Calculations on gaseous HOCl⁺ (doublet, cation of: hypochlorous acid) with ωB97X-D3(BJ) yield an O partial atomic charge (Hirshfeld) of 0.09 e, a H partial atomic charge (Hirshfeld) of 0.30 e, a Cl partial atomic charge (Hirshfeld) of 0.62 e, a Hirshfeld spin population on the O atom of 0.40, a Hirshfeld spin population on the H atom of 0.01 and a Hirshfeld spin population on the Cl atom of 0.59.

Calculations on gaseous CH2OMe⁻ (singlet, rearranged, anion of: methoxymethyl radical) with ωB97X-D3(BJ) yield an O partial atomic charge (Hirshfeld) of -0.60 e.

Calculations on gaseous HOCl⁻ (doublet, in loosely held pieces, anion of: hypochlorous acid) with ωB97X-D3(BJ) yield an O partial atomic charge (Hirshfeld) of -0.29 e, a H partial atomic charge (Hirshfeld) of 0.08 e, a Cl partial atomic charge (Hirshfeld) of -0.79 e, a Hirshfeld spin population on the O atom of 0.96, a Hirshfeld spin population on the H atom of 0.04 and a Hirshfeld spin population on the Cl atom of 0.00.

Calculations on gaseous OF⁺ (triplet, cation of: oxygen monofluoride) with ωB97X-D3(BJ) yield an O partial atomic charge (Hirshfeld) of 0.58 e, a F partial atomic charge (Hirshfeld) of 0.42 e, a Hirshfeld spin population on the O atom of 1.48 and a Hirshfeld spin population on the F atom of 0.52.

Calculations on gaseous ClO⁻ (singlet, anion of: chlorine monoxide) with ωB97X-D3(BJ) yield an O partial atomic charge (Hirshfeld) of -0.64 e and a Cl partial atomic charge (Hirshfeld) of -0.36 e.

With ωB97X-D3(BJ), we obtain for gaseous acnac⁻ (singlet, anion of: the neutral radical of the 4-methylamino-3-penten-2-onato ligand) an O partial atomic charge (Hirshfeld) of -0.38 e.

Calculations on gaseous PhCHO⁻ (doublet, anion of: benzaldehyde) with ωB97X-D3(BJ) yield an O partial atomic charge (Hirshfeld) of -0.42 e, a minimum Hirshfeld charge on a single CH group of -0.13 e, a most positive stockholder (Hirshfeld) charge on a single CH moiety of -0.04 e, a net Hirshfeld charge on the carbon atom carrying no hydrogen atoms of -0.11 e, a Hirshfeld spin population on the O atom of 0.23 and a lowest Hirshfeld group spin population ρs(CH) of -0.02.